{"compound": "Ba2Ti2N3F3", "space_group": "Cm", "system": "+2.4% biaxial strain in the (010) plane", "method": "DFT-PBE", "longest distance from F to its first shell of neighbours [Å]": 2.147, "strain normal to the (010) plane [%]": -0.851}
{"compound": "ordered GaHf0.5Zr0.5P2F", "space_group": "Imm2, No. 44", "method": "DFT-PBEsol", "longest distance from F to its first shell of neighbours [Å]": 2.207}
{"compound": "cobalt zinc fluoride (Co3ZnF8)", "space_group": "P2/m, No. 10", "system": "uniaxially strained by +1.5% along [010]", "method": "DFT-PBE", "longest distance from F to its first shell of neighbours [Å]": 2.100, "mean transverse strain [%]": -0.598}
{"compound": "CdCsF2I", "space_group": "Pmmm, No. 47", "method": "DFT-PBE", "longest distance from F to its first shell of neighbours [Å]": 2.306}
{"compound": "VOF3", "space_group": "Pnc2", "system": "+0.75% biaxial strain in the (100) plane", "method": "PBE+D3(BJ)", "longest distance from F to its first shell of neighbours [Å]": 1.913, "strain normal to the (100) plane [%]": -0.093}
{"compound": "alpha-PbF2", "system": "(001) biaxial strain, ε = +2.4%", "method": "DFT-PBEsol", "longest distance from F to its first shell of neighbours [Å]": 2.632, "strain normal to the (001) plane [%]": -2.005}
{"compound": "Ba2CuCrF8", "space_group": "Fmmm", "system": "-1.5% biaxial strain in the (100) plane", "method": "DFT-PBE", "longest distance from F to its first shell of neighbours [Å]": 1.951, "strain normal to the (100) plane [%]": 1.498}